Simulation summary

Q: What does r2SCAN+rVV10 give for Sr2Pb3SnSe6 (C2/m)?
A: The electrons per atom (filled shells, Pb 6s) is 2.0, the band centre from the valence band top (filled shells, Pb 6s) is -7.56 eV, the electrons per atom (filled shells, Pb 6p) is 1.6, the electrons per atom (filled shells, Sn 5s) is 1.9, the band centre from the valence band top (filled shells, Sn 5s) is -5.73 eV and the electrons per atom (filled shells, Sn 5p) is 1.7.

Q: What does r2SCAN+U give for CaFeInO4 (Cmcm)?
A: The volume is 14 Å³/atom.